EAM (force field) gives Fe10CoPd (space group C2/m) (+2% uniaxial strain along [010]) a mean atomic volume of 11.9 Å3/atom.
r2SCAN predicts that Cd6S5Se (space group C222) has a mean atomic volume of 25.9 Å3/atom.
LAK gives YAg2AsO4 (space group P2/m, No. 10) (remark: doubtful: it includes the strain energy of another functional's geometry) an enthalpy of formation of -1.48 eV atom⁻¹.
r2SCAN predicts that Sn2Cu3Ag3 (space group R3m, No. 160) (at 3 GPa) has a calculated electronic band gap of 0.00 eV.
SG4 predicts that HfMo8 (space group I4/mmm) has a density of electronic states g(E) within roughly 0.2 eV on either side of the Fermi level of 0.513 states/eV per atom.
BLYP predicts that Bi2MgBa2 (space group Cmc2_1, No. 36) (remark: doubtful: it includes the strain energy of another functional's geometry) has an enthalpy of formation of -0.98 eV atom⁻¹.
PBEsol gives Sn6InCu (space group R-3, No. 148) a density of electronic states g(E) within roughly 0.2 eV on either side of the Fermi level of 0.498 states/eV per atom.
PBEsol gives PdTi2ZrSi4 (space group Pm, No. 6) (+1.6% biaxial strain in the (010) plane) a mean atomic volume of 15.4 Å3/atom.
AM05 predicts that Hg5S2Se2Te (space group C2/m, No. 12) has a calculated electronic band gap of 0.00 eV.
PET-OMat-S (machine-learned potential) gives SrBaH2Br4 (space group P1, No. 1) (P1 order with 50% unlike pairs) an enthalpy of formation of -1.73 eV atom⁻¹.
LDA gives ilmenite-type TiNiO3 a maximum spin magnetic moment on a single atom of 1.489 μB. Experimentally, it has an ordered moment of 2.25 μB (ilmenite, for Ni).
r2SCAN predicts that Al5Ag3 (space group Pmmm, No. 47) has a mean atomic volume of 16.5 Å3/atom.
PET-OMat-S (machine-learned potential) predicts that Pd3Ta (space group Pmmn, No. 59) has a Hill-averaged shear modulus GH of 81.14 GPa, a modulus of elasticity (Hill average) of 215.5 GPa, a Poisson's ratio from the Hill-averaged bulk and shear moduli of 0.328, a polycrystalline longitudinal sound velocity of 4.870 km/s, a polycrystalline shear wave velocity of 2.464 km/s and a Debye temperature from elastic constants of 329.6 K.
rev-vdW-DF2 gives C12H6N2O2S2 (space group P21/c) (at 2 GPa) (remark: doubtful) an electron band mass of 2.21 m₀.
PBEsol gives CoLi5SeO2 (space group P4/mmm, No. 123) a Hill-averaged shear modulus GH of 26.23 GPa, a modulus of elasticity (Hill average) of 67.59 GPa, an elastic constant C11 of 90.76 GPa, an elastic constant C12 of 16.82 GPa, an elastic constant C13 of 38.53 GPa and an elastic constant C33 of 125.7 GPa.
B1WC gives C26H16O2 (space group P2_1/c, No. 14) (+3% biaxial strain in the (010) plane) a calculated min. direct gap of 2.726 eV.
LDA predicts that ZnPt5Co4 (space group P4/mmm, No. 123) has a density of electronic states g(E) within roughly 0.2 eV on either side of the Fermi level of 1.018 states/eV per atom, a DOS spin polarization near EF of -54.12 %, a Hill-averaged shear modulus GH of 119.3 GPa, a modulus of elasticity (Hill average) of 310.9 GPa, an elastic constant C11 of 490.7 GPa and an elastic constant C12 of 125.0 GPa.
SevenNet-0 (machine-learned potential) gives NiTi2ScO6 (space group R3, No. 146) a B0 of 162 GPa.
EV93 gives HfZrAg8 (space group C2/m) a density of electronic states g(E) within roughly 0.2 eV on either side of the Fermi level of 0.452 states/eV per atom.
rev-vdW-DF2 predicts that Hg3GeO4 (space group P1, No. 1) (-0.75% biaxial strain in the (100) plane) (remark: doubtful) has a hole effective mass mh* harmonically averaged over directions of 1.155 m₀.
PBEsol predicts that Mg2SrP2 (space group I4/mmm, No. 139) has an elastic constant C13 of 23.65 GPa, an elastic constant C33 of 81.79 GPa, an elastic constant C44 of 1.83 GPa and a Poisson's ratio from the Hill-averaged bulk and shear moduli of 0.365.
r²SCAN+D3(BJ) gives Re2W2S7Se (space group P3m1, No. 156) (at 2 GPa) an a of 3.164 Å, a cell length c of 24.16 Å, a density of 8.274 g/cm³, a mean NN distance of 2.401 Å and an average W-site bond length (6 nearest neighbors) of 2.402 Å.
PET-OMat-S (machine-learned potential) predicts that Mg2Cd4Se4TeS (space group Cm) has a lowest zone-center optical phonon frequency (negative if imaginary) of 37.91 1/cm.
MACE-MPA-0 (machine-learned potential) predicts that ZrRuSi4C6 (space group Pmm2) has an enthalpy of formation of -0.05 eV atom⁻¹.
PBEsol gives Ni8W (space group I4/mmm, No. 139) (+1.2% uniaxial strain along [100]) a density of electronic states g(E) within roughly 0.2 eV on either side of the Fermi level of 1.215 states/eV per atom, an elastic strain energy of 1.362 meV/atom and a uniaxial stress (tension positive) of 3.187 GPa.
HSE06 gives Ca2OF2 (space group P-3m1, No. 164) an enthalpy of formation of -3.58 eV atom⁻¹.
LDA predicts that CCl3F3Sn (space group C2/m, No. 12) has a hole effective mass mh* harmonically averaged over directions of 4.008 m₀.
r2SCAN gives GaAl2InSb3As (space group Pm, No. 6) (+1% biaxial strain in the (001) plane) an elastic strain energy of 1.966 meV/atom and a mean in-plane stress (negative in compression) of 1.091 GPa.
r²SCAN+D3(BJ) gives CuC2N3 (space group Cmcm, No. 63) (+2.4% shear strain between [001] and [100]) a mean NN distance of 1.293 Å, a minimum distance from Cu to its nearest neighbors of 1.797 Å and a largest Cu–ligand distance in the first coordination shell of 1.797 Å.
vdW-DF2 gives NaO2Cl (space group Cmcm, No. 63) a lowest zone-center optical phonon frequency (negative if imaginary) of -57.57 1/cm.
HISS gives Ir3Ru2NiBa3As6 (space group F222, No. 22) (+1.2% biaxial strain in the (100) plane) a calculated electronic band gap of 0.00 eV.
LDA predicts that SnGeSeTe (space group R3m) has a lowest zone-center optical phonon frequency (negative if imaginary) of 40.48 1/cm.